First-principles data

| formula | space group | theory | ε_2^inter(0.5 eV) | ε_2^inter(0.75 eV) | ε_2^inter(1 eV) | ε_2^inter(1.25 eV) | ε_2^inter(1.5 eV) | ε_2^inter(2 eV) |
|---|---|---|---|---|---|---|---|---|
| IrCo3 | #139 | r²SCAN | 65 | 42 | 33 | 33 | 32 | 25 |
| Ba2In6Sn3 | P-62m | r²SCAN | 77 | 57 | 43 | 38 | 35 | 25 |